DFT results

Formula & System & Method & Mean separation of the defect's beryllium atom from 3 neighbouring oxygen atoms [Å] \\
\hline
monoclinic Ga2O3 & (Be_Ga + V_O) complex, net charge -1, Ga and O sites with coordination numbers 6 and 3 respectively, near-Cs geometry of C1 symmetry & HSE06 at r2SCAN's lattice & 1.581 \\